PET-MAD-S 1.6 (machine-learned potential) gives Mg<sub>3</sub>SeTe<sub>2</sub> in Cc (remark: without LO-TO splitting) a top zone-centre optical mode of 294 cm-1.
DFT-HSE06 predicts that Cd replacing Si in ilmenite-type zinc metasilicate (1 in every 14 substituted) has a theoretical widest band gap in the vicinity of the Fermi level of 3.967 eV, a theoretical occupied-unoccupied gap of 1.293 eV, a M<sub>tot</sub> per cell of 2 μ_B and a maximum local spin moment of 0.234 μ_B.